Simulation summary

Zn3Cd4MgO8 in #156, neutral oxygen self-interstitial (O_{i}), 48-site supercell; Hartree-Fock; calculated widest gap near the Fermi level: 8.875 eV; calculated gap between filled and empty levels: 8.875 eV
AuIrV3Nb3 in #146; DFT (PBEsol); bulk modulus: 223 GPa
PbCoO6At in #149, neutral interstitial fluorine atom (F_{i}), supercell size: 27 atoms, reference: pure elements; r2SCAN+rVV10; formation energy: -0.7 eV
Ag2Au8Cr (001) in #2, 7.6 Å thin film; PBEsol+DMFT (remark: not the ground state); largest lasting moment of a d shell in the paramagnet: 4.469 μB; largest instantaneous moment of a d shell: 4.532 μB
Al3CuNi4 in #123; DFT (PBEsol); volume: 11 Å³/atom
FeSc5 (100) in #12, 15.3 Å thin film; r2SCAN meta-GGA; work function: 3.1 eV
V2Ru in I4/mmm, Pd substituting for Ru, 1 in 9; r2SCAN meta-GGA; lattice constant a: 2.964 Å; lattice constant c: 9.054 Å; mean distance from the doped site to its 8 nearest neighbours: 2.630 Å; change in volume per atom: 0.519 %
Sn2Ge4Te7 in R-3m; BEEF-vdW; density of states within about 0.4 eV of the Fermi level: 0.438 states/eV per atom
VTi2Si3 (010) in #38, 3.7 Å thin film; TASK; density of states within about 0.2 eV of the Fermi level: 0.705 states/eV per atom
Cu2Al3 in P-3m1, Ge substituting for Al (6-fold site), 1 in 18; TM; density of states within about 0.4 eV of the Fermi level: 0.275 states/eV per atom
CoGeTe (001) in #61, 5.5 Å thin film; r2SCAN meta-GGA; surface energy: 0.8 J/m2
SnGe2Si5 in P-42m, neutral Ge-on-Si antisite (next to 4 Si), 32-atom cell; HSE06 hybrid DFT; calculated widest gap near the Fermi level: 0.733 eV; calculated gap between filled and empty levels: 0.733 eV
Pt2IrNb3 in #123; DFT (PBEsol); bulk modulus: 264 GPa
SnY4SbSe2 in #10; r2SCAN meta-GGA; density of states within about 0.4 eV of the Fermi level: 0.267 states/eV per atom; shear modulus (Hill average): 41.68 GPa; Young's modulus (Hill average): 103.4 GPa; Poisson's ratio (Hill average): 0.240; longitudinal speed of sound in a polycrystal: 4.602 km/s; transverse speed of sound in a polycrystal: 2.691 km/s
HgLiKF6 in #149; MS-PBEl (remark: doubtful: the average over energy may be far from the value at the Fermi level itself, and can even change the other way); density of states within about 0.4 eV of the Fermi level: 0.609 states/eV per atom
Al2ZnAu8 (001) in #2, 13.2 Å thin film; HSE06 hybrid DFT (remark: doubtful: it includes the strain energy of another functional's geometry); surface energy: 0.9 J/m2
Zr2Ti2BiSb in I4mm, (100) surface, 6.0 Å film; r2SCAN meta-GGA; mean distance to the nearest neighbour: 2.828 Å; distance between the film's outermost nuclei: 4.511 Å; shortest distance between two atoms: 2.645 Å
CuNi2Ti (001) in #59, 13.1 Å thin film; r2SCAN meta-GGA; mean distance to the nearest neighbour: 2.461 Å; distance between the film's outermost nuclei: 11.36 Å; shortest distance between two atoms: 2.436 Å
AlAg5, slab cut parallel to the (11-20) plane, roughly 9 Å in thickness, corresponding to a {110} face of the cubic parent; MS-B86bl; work function: 4.1 eV
K2PdHg2Cl8 in C2/m; HSE06 hybrid DFT; formation energy: -1.2 eV/atom
KSbF6 in Fm-3m, (001) surface, 4.5 Å film; r2SCAN meta-GGA; electron affinity: 3.6 eV
Sc2YGa2InN6 in #38; r2SCAN meta-GGA; hole mass (harmonic mean over directions): 0.137 m_e
HfTlS2F (010) in #11, 5.5 Å thin film; HSE12 (remark: doubtful: it includes the strain energy of another functional's geometry); surface energy: 0.6 J/m2
Ag5IrSc6 in #71, neutral iridium antisite on the scandium site (Ir_{Sc}) (next to 6 Ag, 2 Ir and 6 Sc), 24-site supercell; DFT (PBEsol); density of states within about 0.4 eV of the Fermi level: 0.699 states/eV per atom
La2Mn4RhB4 in Fmmm; MACE-MPA-0 (machine-learned potential); transverse speed of sound in a polycrystal: 2.585 km/s; elastic Debye temperature: 363.5 K
NiRh2S4 in I41/amd, Br substituting for S, 1 in 16; r2SCAN meta-GGA; density of states within about 0.4 eV of the Fermi level: 0.581 states/eV per atom
Ta2VO6 in C2/m; r2SCAN+rVV10; largest spin moment on one atom: 2.351 μB
PdSr2Ge2 (010) in #12, 8.8 Å thin film; vdW-DF3-opt2; work function: 3.3 eV
IrNbSr (100) in #129, 6.8 Å thin film; MS-PBEl; density of states within about 0.2 eV of the Fermi level: 1.381 states/eV per atom
InHS in P-1, Cl substituting for S, 1 in 8; HSE06+D3(BJ) (remark: doubtful: it includes the strain energy of another functional's geometry); substitution energy: 1.0 eV
GaS in #58, neutral missing sulfur atom (V_{S}), 64-atom simulation cell, S-rich chemical potentials; DFT (PBEsol); formation energy: 2.6 eV
SnSi3 in P3m1, neutral Si interstitial, 48-atom cell, Si-rich; r2SCAN meta-GGA; formation energy: 2.7 eV